DFT results

At the r2SCAN meta-GGA level, Ba₂In₂Al (#12) shows a 46 component of the elastic stiffness tensor in Voigt notation of 3.6 GPa. At the r2SCAN+U level, SrFe₃(PO₄)₃ (#74) shows a 11 component of the elastic stiffness tensor in Voigt notation of 212 GPa, a 12 component of the elastic stiffness tensor in Voigt notation of 79.3 GPa, a 13 component of the elastic stiffness tensor in Voigt notation of 72.3 GPa, a 22 component of the elastic stiffness tensor in Voigt notation of 189 GPa, a 23 component of the elastic stiffness tensor in Voigt notation of 65.7 GPa and a 33 component of the elastic stiffness tensor in Voigt notation of 212 GPa. According to r2SCAN+U, CoSnO₃ (#161) has a 11 component of the elastic stiffness tensor in Voigt notation of 324 GPa, a 12 component of the elastic stiffness tensor in Voigt notation of 155 GPa, a 13 component of the elastic stiffness tensor in Voigt notation of 129 GPa, a 33 component of the elastic stiffness tensor in Voigt notation of 268 GPa, a 44 component of the elastic stiffness tensor in Voigt notation of 85.7 GPa and a 14 component of the elastic stiffness tensor in Voigt notation of 0.6 GPa. According to r2SCAN meta-GGA, Li₄MoO₅ (#2) has a 44 component of the elastic stiffness tensor in Voigt notation of 55.3 GPa, a 55 component of the elastic stiffness tensor in Voigt notation of 64.9 GPa, a 66 component of the elastic stiffness tensor in Voigt notation of 53.5 GPa, a 14 component of the elastic stiffness tensor in Voigt notation of -0.3 GPa, a 15 component of the elastic stiffness tensor in Voigt notation of 9.4 GPa and a 16 component of the elastic stiffness tensor in Voigt notation of -1.6 GPa.